indium monosulfide (space group P2/m) by HSE06 hybrid DFT → computed band gap 2.22 eV; vs experiment: InS (orthorhombic, Pnnm): band gap 1.9 eV
ZnGaSbTe (space group R3m) by HSE06 hybrid DFT → computed band gap 1.31 eV
CaPd2PtO6 (space group Cmmm) by r2SCAN meta-GGA → E_f -1.17 eV atom⁻¹
In2GaSiS3 (space group P-3m1) by r2SCAN meta-GGA → computed Kane energy parameter of the lowest vertical band-to-band transition 1.51 eV
KOsCl6 (space group R-3) by r2SCAN+rVV10 → compression modulus 18 GPa
tantalum borate (space group I4_1/amd), temperature: 300, mass of: Ta, mass: 92.9 by Boltzmann equation in r2SCAN, with Ta's mass set to 92.9 → r2SCAN Boltzmann-transport lattice thermal conductivity κ_lat at 300 K, averaged over x, y and z, with the mass of one element artificially changed 47.38 W m-1 K-1, phonon thermal conductivity κ_ph in the highest-κ direction at 300 K, from the Boltzmann equation with r2SCAN and a modified mass for one element 55.45 W m-1 K-1, lattice thermal conductivity along the least conductive direction at 300 K (BTE, r2SCAN, one element's atomic mass modified) 43.34 W m-1 K-1, r2SCAN-BTE phonon thermal conductivity anisotropy factor (highest/lowest direction) at 300 K after changing the atomic mass of one element 1.28, r2SCAN BTE isotope-pure κ_ph at T = 300 K, averaged over directions, with one element assigned a different mass 47.59 W m-1 K-1, mean relative phonon linewidth at 300 K (BTE, r2SCAN, one element's mass changed) 0.60 %
Cs2AgTaTe4 (space group Fddd) by r2SCAN meta-GGA → E_f -0.83 eV atom⁻¹
LiMnIr6 (space group Pmmm) by r2SCAN meta-GGA → rigidity modulus 144 GPa, modulus of elasticity 368 GPa
LiScSi (space group Pnma) by r2SCAN meta-GGA → compression modulus 64 GPa
V2BeSi3 (space group C222_1), (201) face by r2SCAN meta-GGA → surface energy 2.26 J m-2
La2Ni2In (space group P4/mbm) by r2SCAN meta-GGA → V/N 22.5 Å³ per atom
w-BN (space group P63mc), temperature: 300, grain: 20 by Boltzmann equation in r2SCAN+rVV10 → average lattice thermal conductivity at 300 K from the Boltzmann transport equation with r2SCAN 674.64 W m-1 K-1, worst-direction phonon thermal conductivity k_ph at 300 K (Boltzmann transport, r2SCAN) 635.34 W m-1 K-1, ratio of maximum to minimum directional lattice thermal conductivity at 300 K from the Boltzmann transport equation with the r2SCAN functional 1.09, average phonon linewidth-to-frequency ratio at 300 K from the Boltzmann transport equation with r2SCAN 0.00 %, coherence fraction κ_C/(κ_P + κ_C) at 300 K from r2SCAN BTE calculations 0.00 %, direction-averaged lattice thermal conductivity κ_L for 20 nm grains at 300 K from dispersion-corrected r2SCAN 60.5 W m-1 K-1; vs experiment: BN (cubic, F-43m): thermal conductivity 6 W/(cm K) (polycrystal)
MgTiAs2O8 (space group Cmm2) by r2SCAN meta-GGA → compression modulus 211 GPa
Co3Ge2Si (space group P-6), spin-orbit: if heavy by r2SCAN meta-GGA → minimum over directions of the phonon-limited resistivity ρ at 300 K (r2SCAN, with SOC correction if any) 2.57 μΩ cm, r2SCAN electrical resistivity anisotropy ratio (max/min, including any SOC correction) 24.15, r2SCAN Ziman electron-phonon resistivity at 77 K, SOC-corrected where applicable 0.94 μΩ cm, relative increase in electron-phonon resistivity with temperature at 300 K in r²SCAN (spin-orbit correction included, if any) 0.378 % per K, electron Drude lifetime τ_D at T = 300 K from r2SCAN, with spin–orbit correction if any 26.2 fs, Drude plasma energy at the r2SCAN level, with any correction for the spin-orbit interaction 5.12 eV
metaboric acid (space group P1) by r2SCAN meta-GGA → net magnetization 0.00 μB/atom
Nb9AuIn (space group I4mm), spin-orbit: if heavy by Eliashberg theory (on r2SCAN's linear response, with PBEsol's spin-orbit correction) → superconducting transition temperature from isotropic Eliashberg theory 6.8 K, T_c (anisotropic Eliashberg, r2SCAN, any SOC correction included) 6.9 K, EPC constant λ 0.94, logarithmic moment ω_log of the Eliashberg spectral function at the r2SCAN level, after any spin-orbit correction 11.4 meV, Sommerfeld coefficient γ (r2SCAN, SOC-corrected where applicable) 42.20 mJ/(mol K²), defect-free London length λ_L calculated with r2SCAN, including the spin-orbit correction if any 59 nm
La3BiThO4Te (space group P4/nmm), temperature: 300 by r2SCAN meta-GGA → largest eigenvalue of κ_lat (r2SCAN, phonon BTE, T = 300 K) 7.72 W m-1 K-1, directionally averaged lattice thermal conductivity κ_l at 300 K for a monoisotopic composition (Peierls–Boltzmann equation, r2SCAN) 5.85 W m-1 K-1, τ_4ph⁻¹/τ_tot⁻¹ for heat-carrying modes (r2SCAN-BTE, T = 300 K) 8.6 %, phonon MFP at 50% of cumulative κ_L at 300 K from the Boltzmann transport equation with r2SCAN 21.1 nm, κ_lat along the a axis at 300 K from the phonon Boltzmann equation in r2SCAN 7.72 W m-1 K-1, lattice contribution to the thermal conductivity along b at 300 K (Boltzmann transport, r2SCAN meta-GGA) 7.72 W m-1 K-1
Na2BaCaBi3 (space group P2_13) by DFT (PBEsol) → E_f -0.52 eV atom⁻¹
RbKAu4 (space group F-43m) by r2SCAN meta-GGA → volumetric mass density 10.86 g/cc, energy relative to competing phases 52 meV atom⁻¹, cohesive energy per atom 2.81 eV atom⁻¹, density of states at the Fermi level 0.28 per eV per atom
Ba3Ti3O6(BO3)2 (space group P-62m), start: r²SCAN, carriers: holes by G₀W₀@r2SCAN, with spin-orbit coupling where it matters, at 300 K → valence-band density of states mass from G₀W₀ 7.81 mₑ
HgAsP (space group Pna2_1), temperature: 600, bands: hse06, carriers: holes, doping: 19 by perturbation theory (r2SCAN) → ε_∞ (AMSET input) 12.9
Fe2PdPt (space group P4/mmm) by r2SCAN meta-GGA → rigidity modulus 81 GPa, modulus of elasticity 214 GPa
Ti3BeB5 (space group R32), spin-orbit: if heavy by r2SCAN meta-GGA → minimum over directions of the phonon-limited resistivity ρ at 300 K (r2SCAN, with SOC correction if any) 6.50 μΩ cm, r2SCAN electrical resistivity anisotropy ratio (max/min, including any SOC correction) 1.14, r2SCAN Ziman electron-phonon resistivity at 77 K, SOC-corrected where applicable 0.20 μΩ cm, phonon-limited (1/ρ)(dρ/dT) at T = 300 K 0.536 % per K, electron Drude lifetime τ_D at T = 300 K from r2SCAN, with spin–orbit correction if any 27.7 fs, Drude plasma energy at the r2SCAN level, with any correction for the spin-orbit interaction 5.11 eV
Hg2GeTe4 (space group I-4) by G₀W₀@r2SCAN (with r2SCAN's spin-orbit coupling added) → computed lowest direct G₀W₀ quasiparticle gap including SOC 0.60 eV, computed energy difference between the lowest direct and fundamental quasiparticle gaps (G₀W₀ including spin–orbit coupling) 0.00 eV
Nb5V2Si (space group I4/mcm) by r2SCAN meta-GGA → E_f -0.16 eV atom⁻¹
TlAgBi2SnSe2S3 (space group R3m) by HSE06 hybrid DFT → computed band gap 0.34 eV
Nb3C2N (space group P-3m1) by r2SCAN meta-GGA → net magnetization 0.00 μB/atom
NaInSb4 (space group Pnma) by HSE06 hybrid DFT → computed band gap 0.74 eV
Pd7AuGe (space group Imm2) by DFT (PBEsol) → V/N 14.8 Å³ per atom
Na2MgTe2 (space group Cmc2_1) by r2SCAN meta-GGA → rigidity modulus 12 GPa, modulus of elasticity 30 GPa
Ga2AlAs3 (space group C2), (10-3) face by r2SCAN meta-GGA → surface energy 0.76 J m-2
BeGaAlTiO6 (space group Cm) by DFT (PBEsol) → high-frequency dielectric constant 4.64, min. optical phonon freq. (Γ point) 91 cm^-1, frequency of the highest optical mode at the Γ point (LO–TO splitting included) 955 cm^-1, static birefringence Δn(0) 6.00, lowest IR-active phonon frequency 91 cm^-1